First-principles data

When an In atom (with a share of the trapped electrons; neighbours O at 2.14, 2.15, 2.18 and 2.39 Å; nearest metal In at 2.98 Å; 2.41 Å from the defect) at interstitial H (charge -1; as a hydroxyl; nearest metals In at 2.4 Å, In at 2.5 Å, Zn at 2.6 Å, In at 2.7 Å and In at 2.8 Å) in a-InZnO (In:Zn = 2:1) is calculated with r2SCAN (remark: not checked against measurements; a learned potential made the glass; it may ionize in a larger cell; metals trap two of the electrons, and in HSE06 such forms are almost never as stable as charge +1; includes a lasting rearrangement of the glass; without the cell's charged background, about 0.2 eV higher per unit of positive charge; with the core hole its sign may differ), the initial-state In 1s binding-energy shift (relative to its element's mean in the defect-free film) is 0.46 eV and the initial-state In 1s binding-energy shift (relative to the same atom without the defect) is 0.62 eV.